DFT results

crystal  symmetry  method  average Bader volume of Cr [Å^3]  average Bader volume of Mo [Å^3]  average Bader volume of Si [Å^3]  average Bader volume of O [Å^3]
Cr₂MoSiO₆  P1  r²SCAN+U  8.6  12.2  2.6  11.3